First-principles data

When an In atom (bonded to 5 O; to 6 O without the defect; 2.57 Å from the defect) at an O vacancy holding two H (charge 0; as two H on metals; the missing O was bonded to 2 In, 1 Ga and 1 Zn; nearest metals Ga at 1.7 Å, Zn at 2.0 Å, In at 2.2 Å, In at 2.6 Å and Zn at 3.3 Å) in amorphous InGaZnO4 (cooled at 3 K/ps) is calculated with LAK on r²SCAN geometries (remark: such values missed their lab check, which had only other elements; a learned potential made the glass), the ¹¹⁵In quadrupole coupling C_Q (eQV_zz/h) is -242 MHz.
We ran LAK on r²SCAN geometries on an In atom (bonded to 5 O; 2.84 Å from the defect) at interstitial H (charge -1; as a hydroxyl; nearest metals In at 2.4 Å, In at 2.7 Å, In at 2.7 Å, In at 2.7 Å and In at 2.8 Å) in amorphous oxide of In and Zn in the atomic ratio 5:1 (remark: such values missed their lab check, which had only other elements; a learned potential made the glass; it may ionize in a larger cell; metals trap two of the electrons, and in HSE06 such forms are almost never as stable as charge +1) and found that its ¹¹⁵In quadrupole coupling C_Q (eQV_zz/h) is 199 MHz.
When an In atom (bonded to 5 O; 2.70 Å from the defect) at an O vacancy (charge 0; the missing O was bonded to 4 In; nearest metals In at 1.7 Å, In at 2.3 Å, In at 2.6 Å, In at 2.7 Å and Ga at 3.4 Å) in amorphous oxide with a metal composition of In:Ga:Zn = 10:1:1 is calculated with HSE06 on r²SCAN geometries (remark: such values missed their lab check, which had only other elements; a learned potential made the glass; it may ionize in a larger cell), the ¹¹⁵In quadrupole coupling C_Q (eQV_zz/h) is 383 MHz.
We ran r²SCAN with semicore states on an In atom (bonded to 6 O at 2.14 to 2.28 Å) in amorphous oxide with a metal composition of In:Ga:Zn = 4:1:1 (defect-free, quenched sample 4) (remark: such values missed their lab check, which had only other elements; a learned potential made the glass; the sign means little, as η is near 1) and found that its ¹¹⁵In quadrupole coupling C_Q (eQV_zz/h) is -167 MHz.
We ran r²SCAN with semicore states on an In atom (bonded to 5 O at 2.04 to 2.36 Å) in amorphous In2O3 (defect-free, quenched sample 3) (remark: such values missed their lab check, which had only other elements; a learned potential made the glass) and found that its ¹¹⁵In quadrupole coupling C_Q (eQV_zz/h) is 102 MHz.
We ran r2SCAN on an In atom (bonded to 4 O and 1 H; to 5 O without the defect; 2.17 Å from the defect) at an O vacancy holding one H (charge +1; as H on metal; the missing O was bonded to 4 In; nearest metals In at 2.1 Å, In at 2.2 Å, In at 2.8 Å, Zn at 3.2 Å and In at 3.2 Å) in amorphous oxide of In and Zn in the atomic ratio 1:1 (remark: such values missed their lab check, which had only other elements; a learned potential made the glass; includes a lasting rearrangement of the glass; the sign means little, as η is near 1) and found that its ¹¹⁵In quadrupole coupling C_Q (eQV_zz/h) is 199 MHz and its electric field gradient asymmetry parameter is 0.92.
When an In atom (bonded to 6 O; 3.73 Å from the defect) at an O vacancy holding one H (charge -1; as H on metal; the missing O was bonded to 2 In and 1 Ga; nearest metals In at 1.8 Å, In at 2.1 Å, Ga at 2.1 Å, In at 3.7 Å and Ga at 3.7 Å) in amorphous In-Ga oxide (In:Ga = 1:1) is calculated with LAK on r²SCAN geometries (remark: such values missed their lab check, which had only other elements; a learned potential made the glass; metals trap two of the electrons, and in HSE06 such forms are almost never as stable as charge +1), the ¹¹⁵In quadrupole coupling C_Q (eQV_zz/h) is 253 MHz.
When an In atom (bonded to 6 O at 2.09 to 2.48 Å) in amorphous oxide of In and Ga in the atomic ratio 3:1 (defect-free, quenched sample 4) is calculated with r²SCAN with semicore states (remark: such values missed their lab check, which had only other elements; a learned potential made the glass; the sign means little, as η is near 1), the ¹¹⁵In quadrupole coupling C_Q (eQV_zz/h) is 293 MHz.